- SiH2OC(CH3)(CHC(CH3)(O)) on Ir(211): rev-vdW-DF2 (remark: a pose with a barely broken bond is lower; some starts fell apart, so it may be short-lived) shortest adsorbate-to-substrate O–Ir bond distance 2.08 angstrom, shortest adsorbate-to-substrate C–Ir bond distance 2.16 angstrom, shortest adsorbate-to-substrate Si–Ir bond distance 2.34 angstrom, longest carbon-carbon bond length in the adsorbate 1.51 angstrom, max. C-O bond length (adsorbate) 1.36 angstrom, d_O–Si of the adsorbed species 1.71 angstrom